Computed values

| crystal | symmetry | case | theory | remark | result |
|---|---|---|---|---|---|
| CaBi2O4 | C2/m | Bi_Ca | r2SCAN with HSE06 band edges | further charges may be stable | transition level ε(+/3+) measured from the VBM 1.12 eV; transition level ε(+/3+) measured down from the CBM 1.80 eV |
| Rb2CuTaSe4 | Fddd | V_Ta | DD-RSH-CAM | further charges may be stable | transition level ε(3−/−) measured from the VBM 3.68 eV; transition level ε(3−/−) measured down from the CBM 0.16 eV |
| (10-10)-oriented 6H-BaTiO3 surface | - | terminated by 2 O over Ba2Ti2O2 | r2SCAN | - | isotropic surface stress f (tensile positive) -0.2 N/m |
| ordered Mg0.75Zn0.25Te | P-43m | V_Mg | r2SCAN+rVV10 with HSE06 band edges | further charges may be stable | transition level ε(2+/3+) measured from the VBM 0.10 eV; transition level ε(2+/3+) measured down from the CBM 2.72 eV; transition level ε(0/2+) measured from the VBM 0.39 eV; transition level ε(0/2+) measured down from the CBM 2.43 eV; transition level ε(2−/−) measured from the VBM 1.42 eV; transition level ε(2−/−) measured down from the CBM 1.40 eV |
| CaZn2As2 | P-3m1 | La_Ca, under the most favorable growth conditions for the defect | r2SCAN with HSE06 band edges | - | energy of formation for net charge +1 with the electron chemical potential at the VBM -0.36 eV; energy of formation for net charge 0 with the electron chemical potential at the VBM 0.91 eV |
| BaCuScS3 | Cmcm | Mg_Sc | r2SCAN with HSE06 band edges | - | acceptor ionization energy (−/0) 0.03 eV; transition level ε(−/0) measured down from the CBM 1.74 eV |
| Sr3W2O9 | C2/c | Cl_O, 8f site at (0.16, 0.01, 0.41) | r2SCAN with HSE06 band edges | further charges may be stable | ZPL for capture of a valence-band hole (initial charge state 0) 3.47 eV; d_FC (hole capture, initial charge state 0) 0.95 eV; ⟨ħω⟩ (h⁺ capture, initial q = 0) 75 meV; Huang–Rhys factor S (lower bound, hole capture, q = 0) 12.6; classical activation energy for non-radiative capture of a hole by the defect with charge 0 1.67 eV; PL peak position for radiative hole capture by the 0 charge state 2.52 eV |
| antifluorite Mg2Ge | Fm-3m | (111) surface, ending in Mg over Ge | r2SCAN | - | isotropic surface stress f (tensile positive) 0.6 N/m |
| ZrHfVSi (Zr fraction 0.25) | P4/nmm | random substitutional alloy | r2SCAN | - | enthalpy of mixing 0.8 meV per atom; regular-solution interaction parameter 0.012 eV per shared site; net magnetic spin moment μ_spin 0.00 Bohr magnetons per atom; density 8.18 g cm⁻³; relative volume deviation from Vegard's law 0.0 % |
| ZnO | - | Ag_Zn–Ga_Zn center | PBE0 | - | pair binding energy (energy released on pairing) for (Ag_Zn-Ga_Zn)• formed from Ag_Zn× + Ga_Zn• 0.19 eV; pair binding energy (energy released on pairing) for (Ag_Zn-Ga_Zn)× formed from Ag_Zn′ + Ga_Zn• 0.56 eV |
| LaB2C2 | P4/mbm | dilute N_C | r2SCAN | with a chemical potential of -0.46 eV for the replaced atom | solution energy relative to the elemental solute -1.38 eV |
| (11-1)-oriented PbBiVO5 surface | C2/m | terminated by Pb over O, from the bulk band edges | HSE06 | - | electron affinity (EA) 2.43 eV |